Calculated properties

Ti2BiSb3 (Fmm2) (+0.5% biaxial strain in the (001) plane) was studied in vdW-DF, where its cell volume per atom equals 24.6 A^3/atom.
Within MACE-MPA-0 (machine-learned potential), Ta2MnPd9 (I4/mmm) (+1.2% uniaxial strain along [100]) (remark: not the ground state) is found to have a cell volume per atom of 15.6 A^3/atom.
iron cobalt arsenide (FeCoAs) (P-62m) was studied in DFT-LDA, where its cell volume per atom equals 11.5 A^3/atom.
hafnium niobium chromium nitride (HfNbCrN3) (C2/m) was studied in r2SCAN meta-GGA (remark: not the ground state), where its cell volume per atom equals 10.6 A^3/atom.